Calculated properties

Q: What does r2SCAN meta-GGA give for Ni21SnB20 (Pm-3m)?
A: The ⟨V_Bader⟩(Ni) is 9.9 Å^3, the ⟨V_Bader⟩(Sn) is 20.9 Å^3 and the ⟨V_Bader⟩(B) is 6.6 Å^3.

Q: What does r2SCAN+rVV10 give for MoF6 (Pnma)?
A: The ⟨V_Bader⟩(Mo) is 7.8 Å^3 and the ⟨V_Bader⟩(F) is 14.3 Å^3.

Q: What does r2SCAN meta-GGA give for La₃Ag₂Sn (Cmmm)?
A: The ⟨V_Bader⟩(La) is 25.4 Å^3, the ⟨V_Bader⟩(Ag) is 30.5 Å^3 and the ⟨V_Bader⟩(Sn) is 36.7 Å^3.

Q: What does r2SCAN meta-GGA give for V4AuGeN2 (P-6m2)?
A: The ⟨V_Bader⟩(V) is 9.2 Å^3, the ⟨V_Bader⟩(Au) is 21.4 Å^3, the ⟨V_Bader⟩(Ge) is 18.8 Å^3 and the ⟨V_Bader⟩(N) is 10.0 Å^3.

Task: estimate the r2SCAN meta-GGA result for KP₄N₇ (Pnma).
Answer: ⟨V_Bader⟩(K) 18.9 Å^3, ⟨V_Bader⟩(P) 3.4 Å^3 and ⟨V_Bader⟩(N) 15.6 Å^3

Task: estimate the r2SCAN meta-GGA result for boralsilite (Al₁₆Si₂B₆O₃₇).
Answer: ⟨V_Bader⟩(Al) 3.3 Å^3, ⟨V_Bader⟩(Si) 2.7 Å^3, ⟨V_Bader⟩(B) 1.5 Å^3 and ⟨V_Bader⟩(O) 14.6 Å^3

Task: estimate the r2SCAN meta-GGA result for SrCaZn4 (Imm2).
Answer: ⟨V_Bader⟩(Sr) 19.7 Å^3, ⟨V_Bader⟩(Ca) 15.3 Å^3 and ⟨V_Bader⟩(Zn) 24.3 Å^3

Q: What does r2SCAN meta-GGA give for NiIr₅Zn₆ (Cmmm)?
A: The ⟨V_Bader⟩(Ni) is 11.9 Å^3, the ⟨V_Bader⟩(Ir) is 17.7 Å^3 and the ⟨V_Bader⟩(Zn) is 9.8 Å^3.